Calculations on a random substitutional alloy of Cr0.75Zr0.25N (Fm-3m, no. 225) with r2SCAN meta-GGA yield a site-averaged size of the atomic-sphere spin moment on chromium of 2.41 μB and a site-averaged size of the atomic-sphere spin moment on zirconium of 0.07 μB.
Calculations on the (001) surface of Sr6Cr2RuO12 (C2/m) (ending in 3 O over 3 Sr) with r2SCAN meta-GGA yield a specific surface energy of 0.7 J m-2.
With r²SCAN with HSE06 band edges, we obtain for a nitrogen-on-silicon antisite defect in orthorhombic BaSi2O2N2 (Pbcn, no. 60) a zero-phonon line energy E_ZPL for capture of a hole by the defect with charge -2 of 3.34 eV, an E_rel (h⁺ capture at q = -2) of 1.21 eV, a mean energy of the phonons coupled to hole capture by a centre of charge -2 of 95 meV, a Huang–Rhys factor (lower bound) for hole capture in the -2 charge state of 12.7, a ΔEb (classical, nonradiative hole capture, q = -2) of 0.93 eV and an emission peak energy for radiative hole capture in charge state -2 of 2.13 eV.
With r²SCAN with HSE06 band edges, we obtain for a molybdenum-on-vanadium substitution in α-zinc pyrovanadate (C2/c, no. 15) (remark: further charges may be stable) an E(+/0) - E_VBM of 3.13 eV and an E_CBM - E(+/0) of 0.91 eV.
With r2SCAN meta-GGA, we obtain for the (001) facet of tetragonal SrMg2InGe (I4mm, no. 107) (outermost layer a half layer of Sr, subsurface Ge) a work function of 2.9 eV.
With r2SCAN meta-GGA, we obtain for a neutral sulfur-site vacancy in orthorhombic Pd3S (Cmcm, no. 63) (S-rich) an E_f of 3.1 eV.
Calculations on a carbon-on-antimony substitution in cubic Ga4SbAs3 (P-43m, no. 215) with HSE06 hybrid DFT yield an E(0/-) - E_VBM of 0.03 eV and an E_CBM - E(0/-) of 0.81 eV.
Calculations on the (110) facet of tetragonal Ta8Fe (I4/mmm, no. 139) (outermost layer Ta2Fe, subsurface 3 Ta and, on the other side, outermost layer 3 Ta, subsurface 3 Ta) with r2SCAN meta-GGA yield an average surface energy of the two slab faces of 2.52 J m-2 and an isotropic part of the mean tensile surface stress of 2.5 N/m.
Calculations on the (101) facet of cotunnite-type lead dibromide (outermost layer Br, subsurface Pb, from the bulk band edges) with HSE06 hybrid DFT yield an electron affinity (EA) of 3.4 eV.
With HSE06 hybrid DFT, we obtain for a random substitutional alloy of Te0.747S0.253 (P3_121, no. 152) a theoretical electronic band gap of 0.7 eV.
With r2SCAN meta-GGA, we obtain for the (110) facet of β-YDS (outermost layer 2 O, subsurface Y) an E − E_VBM of occupied surface states of 0.47 eV, an E_CBM − ESS (lowest unoccupied surface state) of 0.16 eV and an isotropic surface stress f (tensile positive) of 1.8 N/m.
Calculations on the (10-14) facet of rhombohedral RbCeTe2 (R-3m, no. 166) (outermost layer Te, subsurface RbCe) with r²SCAN+rVV10 yield a specific surface energy of 0.4 J m-2.
Calculations on the (001) facet of orthorhombic Pr2TiO5 (Pnma, no. 62) (outermost layer O, subsurface Pr) with r2SCAN meta-GGA (remark: 4f levels left out) yield an E − E_VBM of occupied surface states of 0.30 eV, an E_CBM − ESS (lowest unoccupied surface state) of 0.55 eV and an isotropic surface stress f (tensile positive) of 1.9 N/m.
Calculations on a hydrogen interstitial defect in chalcopyrite zinc germanium diphosphide (I-42d, no. 122) (growth conditions most conducive to defect formation) with r²SCAN with HSE06 band edges yield a formation energy in the +1 charge state with the Fermi level at the valence band maximum of 0.90 eV, a formation energy in the 0 charge state with the Fermi level at the valence band maximum of 2.48 eV and a formation energy in the -1 charge state with the Fermi level at the valence band maximum of 3.40 eV.
With r2SCAN meta-GGA, we obtain for dilute-limit Sb incorporation in cubic Sr11In7 (Fm-3m, no. 225) (remark: it replaces In; with a chemical potential of -0.97 eV for the replaced atom) a heat of solution with respect to the pure elemental solute of -2.85 eV.
With r2SCAN meta-GGA, we obtain for dilute-limit Si incorporation in rhombohedral Nb6Zn7 (R-3m, no. 166) (remark: it replaces Zn) an E_sol at the solubility limit of 0.57 eV and a volume change ΔV of -1.6 Å³ per solute atom.
With r²SCAN+rVV10 with HSE06 band edges, we obtain for interstitial H in GeAsS (Pnna) (in the growth that favours it most) a formation energy in the +1 charge state with the Fermi level at the valence band maximum of 0.13 eV, a formation energy in the 0 charge state with the Fermi level at the valence band maximum of 2.53 eV and a formation energy in the -1 charge state with the Fermi level at the valence band maximum of 3.65 eV.
Calculations on the (101) facet of tetragonal AgCd2AlTe4 (I-42m, no. 121) (outermost layer a half layer of Ag, subsurface Te) with r²SCAN+rVV10 yield a surface relaxation Δz of the outer Ag atoms (relative to the slab center, outward positive) of -1.21 Å.
Calculations on a nitrogen-on-tellurium substitution in monoclinic bismuth tellurium iodide (P2_1/m, no. 11) with DD-RSH-CAM (remark: further charges may be stable) yield an E(0/-) - E_VBM of 0.27 eV and an E_CBM - E(0/-) of 1.54 eV.
Calculations on a cobalt-on-niobium substitution in cubic Au3NbTe4 (P-43m, no. 215) with DD-RSH-CAM (remark: further charges may be stable) yield an E(-/3-) - E_VBM of 0.45 eV and an E_CBM - E(-/3-) of 1.21 eV.
With r2SCAN meta-GGA, we obtain for the (010) facet of η-AuSn4 (Ccce, no. 68) (outermost layer 2 Sn, subsurface Au) an isotropic surface stress f (tensile positive) of -0.9 N/m.
Calculations on the (0001) surface of BaCuSb (P63/mmc) (ending in half a plane of Ba over CuSb) with r²SCAN+rVV10 yield a surface relaxation Δz of the outer Ba atoms (relative to the slab center, outward positive) of -0.37 Å.
With r²SCAN with HSE06 band edges, we obtain for C on Ge's site in hexagonal-diamond Ge (P63/mmc) (in the growth that favours it most) a formation energy in the 0 charge state with the Fermi level at the valence band maximum of 2.46 eV.
Calculations on the (311) facet of monoclinic Nd2HgO4 (C2/m, no. 12) (outermost layer NdO, subsurface O) with r2SCAN meta-GGA (remark: 4f levels left out) yield an E − E_VBM of occupied surface states of 0.26 eV and an isotropic surface stress f (tensile positive) of 0.4 N/m.